{"compound": "Ba2Co3O8", "space_group": "R-3m", "method": "DFT-r2SCAN", "modulus of elasticity in shear [GPa]": 41, "Young's modulus [GPa]": 110}
{"compound": "rhombohedral PdTa11N12 (palladium tantalum nitride)", "space_group": "R32", "system": "no spin", "method": "DFT-r2SCAN", "density [g cm⁻³]": 14.49, "cohesive energy E_c [eV/atom]": 7.37, "N(E_F) [per eV per atom]": 0.165}